orthorhombic ordered GaSb0.5As0.5 in Pmm2, No. 25, 3/3 SL by GGA-PBEsol => average bond length from As to its 4 closest atoms 2.486 angstrom